Formula	Symmetry	System	Functional	Remark	γ_surf [J/m²]
scandium gallium oxide ScGaO3	C2/m, no. 12	(100) surface, 12.5 Å thick film	MACE-MPA-0+D3(BJ) (machine-learned potential)	-	0.8
Ti5C2N3	Immm, no. 71	(010) surface, 4.3 Å thick film	GGA-PBE	-	1.5
FeCoNi intermetallic	I4mm, no. 107	(100) surface, 4.9 Å thick film	BLYP	doubtful: it includes the strain energy of another functional's geometry	1.9
ordered Sn0.6Ge0.4	P4/mbm, no. 127	(100) surface, 4.0 Å thick film	PET-MAD-S 1.6 (machine-learned potential)	-	0.3
strontium silver antimonide SrAg4Sb2	R-3m, no. 166	(10-10) surface, 6.8 Å thick film	r²SCAN	-	0.9
tungsten titanium nitride WTiN2	P-3m1, no. 164	(10-10) surface, 9.9 Å thick film	RPBE	doubtful: it includes the strain energy of another functional's geometry	0.9
Ag2In intermetallic	R-3m, no. 166	(11-20) surface, 4.7 Å thick film	GGA-PBE	-	0.6
layered LiTiO2	R-3m, no. 166	(11-20) surface, 5.8 Å thick film	MACE-MPA-0 (machine-learned potential)	-	1.2